First-principles data

Compound & Symmetry & Case & Method & Remark & Result \\
\hline
SrTiO$_3$ (perovskite, 4 f.u. cell, 1 La in place of Sr, 1 Al in place of Ti) & - & energetically most favorable arrangement found, (001) epilayer at +1% biaxial strain, P1 space group, pseudocubic frame with a ≤ b & PBEsol & not checked against measurements; for one orientation of the dopants; the cell is polar, so this may be a frozen ferroelectric's response; omits the quantum motion that keeps real SrTiO3 non-polar; includes local shifts around the defects & polarization P from ionic displacements and formal charges 6.0 μC/cm² \\
Si$_2$/t-MoSi$_2$(112) (Si-terminated) & - & - & RPBE//rev-vdW-DF2 & the same calculation in rev-vdW-DF2 missed its lab check; the surface itself rearranges & formation energy relative to SiH$_4$(g) and H$_2$(g) 0.03 eV \\
NH$_3$* on bixbyite In$_2$O$_3$(111) fluorinated with 3.4 bridging F per nm² & - & associative (non-dissociative) adsorption at 0.56 nm⁻² & RPA+rSE@PBEsol//r²SCAN+rVV10 & not checked against measurements & adsorption energy, negative when adsorption is favourable -1.25 eV \\
a-Al$_2$O$_3$ (7.2 OH/nm²) & - & reaction HfCp2Me2 → Hf(C5H5)2Me* + Me* (HfCp2Me2 = bis(cyclopentadienyl)dimethylhafnium), 1.11 nm² periodic slab model & ωB97M-V//r²SCAN+rVV10 & r2SCAN+rVV10 missed its lab check on barriers; one patch of a glass that a learned potential made; other bonds change too; the slab has a lower form & apparent barrier (transition state vs. separated reactants) 0.11 eV \\
aqueous-phase reaction [Zn(H$_2$O)$_6$]²⁺ + C$_2$H$_6$O$_2$ → [Zn(C$_2$H$_6$O$_2$)(H$_2$O)$_4$]²⁺ + 2 H$_2$O & - & ligand, in any protonation state: ethylene glycol & ωB97M-V/SMD//B3LYP-D4 with no outer waters & this method missed its lab check; the method's mean absolute error on like measurements is 8.1 log units & log₁₀ K$_{bind}$ (25 °C) 0.6; standard Gibbs free energy of reaction at 25 °C -3.5 kJ mol⁻¹ \\
SiHF$_2$(ads) → SiHF(ads) + F(ads) on Si-terminated CoSi$_2$(111) & - & - & harmonic transition-state theory on optB88-vdW//rev-vdW-DF2 & the same calculation in rev-vdW-DF2 missed its lab check on barriers & log₁₀ of the forward rate constant k$_f$ (s⁻¹) at 200 °C 7.2; log₁₀ of the forward rate constant k$_f$ (s⁻¹) at 300 °C 8.1; log₁₀ of the forward rate constant k$_f$ (s⁻¹) at 400 °C 8.8; lg(k$_{rev}$/s⁻¹) at 300 °C, site-normalised, unit coverages 10.4 \\
gas-phase reaction CH3C(CH2)OH → CH3C(CH2)O + H & - & - & a collision-limit estimate on CCSD(T)//PBE0-D3(BJ) with Lindemann falloff & not checked against measurements & log10(k$_{max}$ / s⁻¹) at 300 °C in 100 Pa N$_2$, with k$_{max}$ an upper bound on the rate constant -15.2 \\
aqueous conversion of [Bi(C5H7O2)(H2O)6]²⁺ (square antiprismatic, singlet, ligand bound by 2 carbonyl O) to [Bi(C5H7O2)(H2O)3]²⁺ (square pyramidal, singlet, ligand bound by 2 carbonyl O) & - & balanced by liquid water; ligand, in any protonation state: acetylacetonate & LC-ωPBE-D3(BJ)/SMD//B3LYP-D4 with no outer waters & not checked against measurements & standard Gibbs energy change (ΔG°, 25 °C) -11.0 kJ mol⁻¹ \\
Ru_i in amorphous HfSiO$_4$ & - & defect charge +2, E$_F$ at mid-gap, mean over cells (lowest-energy site in each) & r²SCAN+rVV10 on r²SCAN geometries & not checked against measurements; a learned potential made the glass & E$_{sol}$ (ref. bulk Ru) 3.08 eV; incorporation energy relative to an isolated Ru atom -3.59 eV \\
gaseous Ge(nPr)4 & - & - & PBE0-D3(BJ) & - & total dipole moment 0.00 D; E$_{HOMO}$ -7.38 eV; computed energy difference between the LUMO and the HOMO 7.12 eV; ZPE 986.2 kJ mol⁻¹; standard-state entropy at 298 K 591 J/(mol K); strongest infrared absorption peak, harmonic wavenumber 3113 1/cm \\
diamond cubic Si & - & (In$_\text{Si}$ + Sn$_\text{Si}$) complex, charge 0, spin 1/2, about C3v symmetry, nucleus: In with 3 Si at 2.51 Å and 1 Sn at 2.80 Å, part of the defect, 2.8 Å from the atom with the most spin & DD-PBE0 on HSE06 geometries & the isotropic part lacks core polarization & indium-115 isotropic HFC constant -39.1 MHz; b(¹¹⁵In) (A∥ = a + 2b) 70.6 MHz \\
anatase TiO2 & I41/amd & Al on Ti's site next to a vacancy of O, in its lowest form at each charge & HSE06 & not checked against measurements & Ω$_{rel}$ for q = +2 with E$_F$ at the valence-band maximum 7.2 Å3; trace of the relaxation volume tensor for q = +2, E$_F$ at the CBM 6.8 Å3 \\
dissociative electron capture by gaseous AsClBr$_2$ to give AsClBr⁻ and atomic bromine & - & - & r²SCAN-D4//ωB97X-D3(BJ) & not checked against measurements; a ground state's spin is unsure & thermochemical threshold E$_{th}$(0 K) 0.93 eV \\
gaseous TaFCl4 & - & - & PBE0-D3(BJ) & - & total dipole moment 0.13 D; E$_{HOMO}$ -9.35 eV; computed energy difference between the LUMO and the HOMO 6.04 eV; ZPE 19.5 kJ mol⁻¹; standard-state entropy at 298 K 395 J/(mol K); strongest infrared absorption peak, harmonic wavenumber 412 1/cm \\
Si substituting for Ni at the coincidence interface of NiAl(110) with two sheets of graphene & - & substituting for Ni 1.8 Å from the interface plane, one solute atom per 1.04 nm², matched at 9:20 surface cells, rotated by 30°, graphene strained by 0.8% and -1.2% & r²SCAN+rVV10 & not checked against measurements; an idealized interface, with no sites tried inside the graphene; an atom of the other material was displaced; the solute relaxes over 1 Å off that site & energy of the segregated solute minus that of the solute on a substitutional site in bulk NiAl -1.75 eV \\
HNEtMe adsorbed on amorphous HfO2 with 6.7 OH per nm² & - & associative (non-dissociative) adsorption at 0.84 nm⁻² & r²SCAN+rVV10 & one small patch, and a learned potential made the glass & E$_{def}$,surf 0.27 eV; adsorbate contribution to the deformation energy 0.03 eV; interaction energy between the deformed adsorbate and the deformed surface -1.69 eV; nonlocal vdW term of the adsorption energy -0.46 eV \\
aqueous Ge–S oxidation reaction between H$_2$O$_2$ and the GeH$_2$(OH)–SGeH$_3$ molecular cluster model of GeS$_2$ & - & with 3 extra water molecules treated explicitly, 1 mol L⁻¹ etchant, oxidation via a multistep mechanism & ωB97M-V/SMD//B3LYP-D4 & this method missed its lab check & ΔG(separated reactants → product complex) at 25 °C -159.0 kJ mol⁻¹ \\
gas-phase reaction In(NEt2)3 → InH(NEt2)2 + EtN=CHMe & - & - & PBE0-D3(BJ) & - & imaginary frequency of the transition state (absolute value) 801 1/cm; r‡(C···H), breaking 1.625 Å; r‡(In···N), breaking 2.270 Å; interatomic distance between indium and hydrogen in the transition state, for the bond that forms 1.917 Å \\
β-Si$_3$N$_4$ & - & Sn$_\text{Si}$ center, neutral charge state & HSE06 & its small supercell probably lowers the symmetry & on-site force constant of Sn along the softest direction 27.7 eV/Å²; middle eigenvalue of the on-site force-constant matrix of Sn 32.5 eV/Å²; on-site IFC of Sn (stiffest axis) 37.6 eV/Å² \\
amorphous 1:3:2 indium-gallium-zinc oxide & - & O atom (bonded to 1 In, 1 Ga and 1 Zn at 1.81 to 2.08 Å), melt-quench model no. 7, without defects & LAK on r²SCAN geometries & such values missed their lab check; a learned potential made the glass & C_Q(¹⁷O) 3.92 MHz \\
[Fe(NH$_3$)$_3$(H$_2$O)$_3$]2+ = [Fe(NH$_3$)$_3$(OH)(H$_2$O)$_2$]+ + H+ (aqueous) & - & - & ωB97M-V/SMD//B3LYP-D4 with 12 explicit outer waters & this method missed its lab check; the method's mean absolute error on like measurements is 1.6 log units & acid dissociation constant (pKa) at 25 °C 8.1; standard Gibbs free energy of reaction at 25 °C 46.4 kJ mol⁻¹ \\
polar orthorhombic (Pca21) ZrO2 with Ti on 6.25% of the cation sites & - & (111) film at +3% biaxial strain, one quasi-random Zr30Ti2O64 cell & r²SCAN+rVV10 & not checked against measurements; the polar phase is strongly distorted & lattice constant a 5.349 Å; b-axis length 5.102 Å; unit-cell dimension along the c axis 5.106 Å \\
Rh(111) + 4.0 Br nm⁻² (terrace) & - & etch step *RhBr + *Br → RhBr2(g) (the Rh is an adatom, and takes Br from the terrace), in-plane supercell area: 0.99 nm2 & r²SCAN+rVV10 & r2SCAN+rVV10's magnetism here may be an artefact & Bader charge of the reacting Br atom at the transition state -0.33 e \\
gaseous RhCl(PF3)2 & - & name: chlorobis(trifluorophosphine)rhodium & ωB97M-V//ωB97X-D3(BJ) & - & Rh 4d component of the MO emptied upon vertical ionization 79 %; Rh 5s component of the MO emptied upon vertical ionization 10 %; Cl 3p component of the MO emptied upon vertical ionization 4 %; r$_{rms}$ (ionized orbital, vertical ionization) 1.3 Å \\
clean (001) surface of silicon with 2×1 periodicity & - & reaction S (adatom) + Si (top layer) → S (top layer) + Si (adatom) (incorporation of an adatom), 2.36 nm² simulation cell & r²SCAN+rVV10 & - & mean bond length ⟨d(S–host)⟩ in the adatom configuration 2.17 Å; mean sulfur–host bond length with sulfur in the outermost layer 2.33 Å \\
ferroelectric orthorhombic phase of ZrO$_2$ with 6.25% Ge on cation sites, the dopants filling neighbouring cation layers perpendicular to [010] one after another & - & shift-across path via Pbcm (O crosses the cation planes), homogeneous reversal, Zr$_{30}$Ge$_2$O$_{64}$ cell, zero stress & r2SCAN & not checked against measurements & barrier height for polarization switching 197.1 meV per formula unit; E$_{reversed}$ − E$_{initial}$ (dopants fixed in place) 18.7 meV per formula unit; half of the polarisation reversal 2P_s along the c-axis 77.5 μC/cm² \\
one H2 molecule on free-standing monolayer 1H-WS2 with one S vacancy in the upper face & - & in its physisorption well on the upper side & r²SCAN+rVV10 & the molecule can also react with the sheet & height of its centre of mass above the sheet's mid-plane 3.80 Å; lateral COM distance from the defect centre 0.03 Å; acute angle between the molecule's axis and the sheet's normal 22 degrees; Bader charge of the molecule -0.01 e; distance between the closest pair of molecule H and sheet W atoms 3.83 Å; distance between the closest pair of molecule H and sheet S atoms 3.49 Å \\
InGaZnO$_4$ (amorphous, low density, 4.75 g/cm³) & - & nearest metal to an H on metal at an O vacancy holding one H (charge +1) & HSE06 on r²SCAN geometries & such values missed their lab check; a learned potential made the glass & site-averaged magnitude of the ⁶⁷Zn NMR quadrupolar coupling C_Q (4 such Zn sites) 24.6 MHz; 4-site minimum of the magnitude of C_Q = eQV_zz/h for Zn-67 where the atom in question is Zn 20.2 MHz; upper end of the range of ⁶⁷Zn C_Q magnitudes across 4 sites occupied by zinc 31.4 MHz; spread (1 s.d.) in the absolute value of the nuclear quadrupole coupling constant C_Q of ⁶⁷Zn among 4 sites where the atom is zinc 5.2 MHz \\
the reaction CHCHCHC* → CHCHCC* + H* on Al/Ir-terminated IrAl(110) & - & - & optB88-vdW//rev-vdW-DF2 & not checked against measurements & ΔE$_{rxn}$ (species adsorbed separately) 0.09 eV \\
amorphous 1:3:6 indium-gallium-zinc oxide & - & Zn atom (bonded to 4 O; 3.28 Å from the defect) at an O vacancy (charge 0; the missing O was bonded to 1 Ga and 3 Zn; nearest metals Ga at 1.6 Å, Zn at 1.6 Å, Zn at 1.9 Å, Zn at 2.5 Å and Zn at 3.3 Å) & r2SCAN & such values missed their lab check; a learned potential made the glass & C_Q(⁶⁷Zn) -13.9 MHz; η (EFG) 0.62 \\
amorphous ternary oxide containing indium and zinc in a mole ratio of 1 to 1 & - & O atom (bonded to 3 In and 1 Zn; 2.82 Å from the defect) at an O vacancy (charge +2; the missing O was bonded to 2 In and 1 Zn; nearest metals In at 2.1 Å, Zn at 2.2 Å, In at 2.3 Å, Zn at 2.9 Å and In at 2.9 Å) & LAK on r²SCAN geometries & such values missed their lab check; a learned potential made the glass & C_Q(¹⁷O) -2.29 MHz \\
gas-phase dissociative ionization e⁻ + 4-CF3C6H4NH2 → C7H5F3N (SMILES [NH]c1ccc(C(F)(F)F)cc1) + H⁺ + 2 e⁻ & - & parent molecule: 4-(trifluoromethyl)aniline & r²SCAN-D4//ωB97X-D3(BJ) & - & thermochemical threshold E$_{th}$(0 K) 17.41 eV \\